Computed values

DD-RSH-CAM predicts that Sc on Hf's site in monoclinic HfO2 [P21/c] (remark: this method missed its lab check) has a most positive thermodynamically stable charge state of 3 e and a lowest stable defect charge state of -1 e.